| formula | case | theory | result |
|---|---|---|---|
| aqueous [Ga(HO2)(H2O)5]²⁺ | octahedral, singlet, ligand bound by 1 O, protonated at O; ligand, in any protonation state: peroxide | B3LYP-D4/C-PCM with 12 explicit outer waters | average distance between Ga and the ligand's coordinating O 1.981 Å; mean Ga–O(H2O) bond length 2.009 Å; no. of H-bonds donated to outer H₂O 10; number of H-bonds accepted from outer-shell waters 2 |
| aqueous [Ga(HO2)(OH)(H2O)4]⁺ | octahedral, singlet, ligand bound by 1 O, protonated at O; ligand, in any protonation state: peroxide | B3LYP-D4/C-PCM with 12 explicit outer waters | average distance between Ga and the ligand's coordinating O 1.986 Å; Ga–O(H) bond length (avg.) 1.897 Å; mean Ga–O(H2O) bond length 2.054 Å; no. of H-bonds donated to outer H₂O 9; number of H-bonds accepted from outer-shell waters 4 |